Calculated properties

According to GGA-PBE, the (110) surface plane of MoCrB2 (molybdenum chromium boride) in I4_1md (thickness t = 6.4 Å) (remark: doubtful) has an average nearest-neighbour interatomic distance of 1.964 angstrom, a height difference between the highest and lowest nuclei in the film of 5.298 angstrom and a smallest interatomic separation of 1.731 angstrom. According to GGA-PBE, an ordered Sc0.5Al0.5N(11-20) slab in R-3m (thickness t = 4.6 Å) has an average nearest-neighbour interatomic distance of 2.024 angstrom, a height difference between the highest and lowest nuclei in the film of 3.135 angstrom and a smallest interatomic separation of 1.938 angstrom. At the r²SCAN level, the (0001) surface plane of LuOF (lutetium oxide fluoride) in R-3m (thickness t = 18.6 Å) shows an average nearest-neighbour interatomic distance of 2.265 angstrom, a height difference between the highest and lowest nuclei in the film of 16.91 angstrom and a smallest interatomic separation of 2.221 angstrom. At the GGA-PBE level, the (001) surface plane of low cristobalite (silicon(IV) oxide) (thickness t = 5.3 Å) shows an average nearest-neighbour interatomic distance of 1.587 angstrom, a height difference between the highest and lowest nuclei in the film of 4.473 angstrom and a smallest interatomic separation of 1.534 angstrom. At the PBE+D3(BJ) level, a sheet of Cd2In2O5 in P-3m1 (1 layer) shows an average nearest-neighbour interatomic distance of 2.244 angstrom, a distance between the outermost atomic planes of 10.06 angstrom and a unit cell dimension a of 3.337 angstrom. According to GGA-PBEsol, a slab cut parallel to the (110) plane of GaP (gallium monophosphide) (~10 Å thick, outermost P replaced by As) has an average nearest-neighbour interatomic distance of 2.348 angstrom, a distance between the outermost atomic planes of 8.372 angstrom and a distance from a substituent to the closest unsubstituted atom of the slab of 2.389 angstrom. According to GGA-PBE, the (11-20) surface plane of Cd2ZnTe3 (cadmium zinc telluride) in P3m1 (thickness t = 6.9 Å) has an average nearest-neighbour interatomic distance of 2.730 angstrom, a height difference between the highest and lowest nuclei in the film of 5.099 angstrom and a smallest interatomic separation of 2.614 angstrom. At the GGA-PBE level, the (010) surface plane of NiSi (nickel monosilicide) in Pmmn (thickness t = 14.7 Å) shows an average nearest-neighbour interatomic distance of 2.334 angstrom, a height difference between the highest and lowest nuclei in the film of 13.13 angstrom and a smallest interatomic separation of 2.278 angstrom. According to GGA-PBE, an ordered Hg0.5Zn0.5Se0.5Te0.25S0.25(11-20) slab in R3m (thickness t = 6.4 Å) has an average nearest-neighbour interatomic distance of 2.477 angstrom, a height difference between the highest and lowest nuclei in the film of 4.780 angstrom and a smallest interatomic separation of 2.322 angstrom. According to GGA-PBEsol, the (11-20) surface plane of ZnSiN2 (zinc silicon nitride) in R3m (thickness t = 4.6 Å) has an average nearest-neighbour interatomic distance of 1.746 angstrom, a height difference between the highest and lowest nuclei in the film of 3.606 angstrom and a smallest interatomic separation of 1.645 angstrom. According to GGA-PBE, an ordered Ta0.5Nb0.5As0.5P0.5(010) slab in Imm2 (thickness t = 3.4 Å) has an average nearest-neighbour interatomic distance of 2.458 angstrom, a height difference between the highest and lowest nuclei in the film of 4.782 angstrom and a smallest interatomic separation of 2.417 angstrom. At the GGA-PBEsol level, the (010) surface of Ba2BiTaO6 in C2/m (6.0 Å film) shows an average nearest-neighbour interatomic distance of 2.100 angstrom, a height difference between the highest and lowest nuclei in the film of 4.878 angstrom and a smallest interatomic separation of 1.834 angstrom. At the GGA-PBEsol level, a (11-20) film of TaSiC2 (about 10 Å thick (on the ordered crystal's own axes), with Hf for the outermost Ta) shows an average nearest-neighbour interatomic distance of 1.917 angstrom, a distance between the outermost atomic planes of 8.329 angstrom and a distance from a substituent to the closest unsubstituted atom of the slab of 2.073 angstrom. According to r²SCAN, a PdAsSe(110) slab in P2_13 (thickness t = 12.9 Å) has an average nearest-neighbour interatomic distance of 2.429 angstrom, a height difference between the highest and lowest nuclei in the film of 12.81 angstrom and a smallest interatomic separation of 2.341 angstrom. At the GGA-PBE level, an orthorhombic platinum monogermanide(100) slab (thickness t = 8.7 Å) shows an average nearest-neighbour interatomic distance of 2.500 angstrom, a height difference between the highest and lowest nuclei in the film of 7.875 angstrom and a smallest interatomic separation of 2.466 angstrom. According to GGA-PBEsol, the (110) surface of chalcopyrite InGaP2 in I-42d (6.0 Å film) has an average nearest-neighbour interatomic distance of 2.379 angstrom, a height difference between the highest and lowest nuclei in the film of 4.628 angstrom and a smallest interatomic separation of 2.309 angstrom. According to GGA-PBE, the (100) surface of GaAl4P5 in I-4m2 (7.8 Å film) has an average nearest-neighbour interatomic distance of 2.348 angstrom, a height difference between the highest and lowest nuclei in the film of 6.312 angstrom and a smallest interatomic separation of 2.334 angstrom. According to PBE+D3(BJ), a sheet of HfNbSe4 in P2/m (2 layers) has an average nearest-neighbour interatomic distance of 2.618 angstrom, a distance between the outermost atomic planes of 9.384 angstrom and an average interlayer spacing of 6.080 angstrom. At the GGA-PBE level, a two-dimensional structure of ordered GeTe0.25Se0.75 shows an average nearest-neighbour interatomic distance of 2.576 angstrom, a distance between the outermost atomic planes of 2.866 angstrom, a unit cell dimension a of 8.093 angstrom, a lattice parameter b of 8.631 angstrom, an average bond length from Se to its 3 closest atoms of 2.622 angstrom and an average bond length from Te to its 3 closest atoms of 2.820 angstrom. At the GGA-PBEsol level, a Zr2CN(10-10) slab in R-3m (thickness t = 3.8 Å) shows an average nearest-neighbour interatomic distance of 2.135 angstrom, a height difference between the highest and lowest nuclei in the film of 2.282 angstrom and a smallest interatomic separation of 2.106 angstrom. At the GGA-PBEsol level, the (11-20) surface plane of Cs2PtC2 (cesium platinum carbide) in P-3m1 (thickness t = 5.6 Å) shows an average nearest-neighbour interatomic distance of 2.128 angstrom, a height difference between the highest and lowest nuclei in the film of 3.651 angstrom and a smallest interatomic separation of 1.276 angstrom. At the PBE+D3(BJ) level, a sheet of Ga2SeS in R3m (2 layers) shows an average nearest-neighbour interatomic distance of 2.409 angstrom, a distance between the outermost atomic planes of 12.55 angstrom and an average interlayer spacing of 7.832 angstrom. At the GGA-PBEsol level, the (111) surface plane of Fe3Ge (iron germanide) in Pm-3m (thickness t = 4.1 Å) shows an average nearest-neighbour interatomic distance of 2.448 angstrom, a height difference between the highest and lowest nuclei in the film of 2.537 angstrom and a smallest interatomic separation of 2.410 angstrom. According to GGA-PBE, a Cd2ZnSTe2(010) slab in Cm (thickness t = 8.8 Å) has an average nearest-neighbour interatomic distance of 2.510 angstrom, a height difference between the highest and lowest nuclei in the film of 7.330 angstrom and a smallest interatomic separation of 2.277 angstrom. According to PBE+D3(BJ), a two-dimensional structure of SnPtS4 (tin platinum sulfide) in C2/m (1L nanosheet) has an average nearest-neighbour interatomic distance of 2.428 angstrom, a distance between the outermost atomic planes of 2.827 angstrom, a unit cell dimension a of 3.603 angstrom and a lattice parameter b of 6.224 angstrom. According to GGA-PBEsol, a GeSc2Se2Te2(010) slab in Imm2 (thickness t = 5.7 Å) has an average nearest-neighbour interatomic distance of 2.655 angstrom, a height difference between the highest and lowest nuclei in the film of 3.244 angstrom and a smallest interatomic separation of 2.543 angstrom. According to GGA-PBE, the (100) surface plane of CoWP (cobalt tungsten phosphide) in Pnma (thickness t = 5.8 Å) has an average nearest-neighbour interatomic distance of 2.302 angstrom, a height difference between the highest and lowest nuclei in the film of 5.563 angstrom and a smallest interatomic separation of 2.186 angstrom. According to GGA-PBEsol, the (10-10) surface of ZrRu2 in P63/mmc (8.9 Å film) has an average nearest-neighbour interatomic distance of 2.639 angstrom, a height difference between the highest and lowest nuclei in the film of 7.514 angstrom and a smallest interatomic separation of 2.393 angstrom. According to rVV10, a two-dimensional structure of SnO (tin(II) oxide) in Pmn2_1 (thickness of 3 layers) has an average nearest-neighbour interatomic distance of 2.166 angstrom, a distance between the outermost atomic planes of 14.52 angstrom and an average interlayer spacing of 5.911 angstrom. At the r²SCAN level, a NbWCN(11-20) slab in P3m1 (thickness t = 4.4 Å) shows an average nearest-neighbour interatomic distance of 2.076 angstrom, a height difference between the highest and lowest nuclei in the film of 2.858 angstrom and a smallest interatomic separation of 2.016 angstrom. According to PBE+D3(BJ), a sheet of AuBr in P42/ncm (2 layers) has an average nearest-neighbour interatomic distance of 2.499 angstrom, a distance between the outermost atomic planes of 10.35 angstrom and an average interlayer spacing of 6.298 angstrom. At the GGA-PBEsol level, an In3AsSb2(11-20) slab in P-3m1 (thickness t = 6.2 Å) shows an average nearest-neighbour interatomic distance of 2.870 angstrom, a height difference between the highest and lowest nuclei in the film of 5.139 angstrom and a smallest interatomic separation of 2.725 angstrom.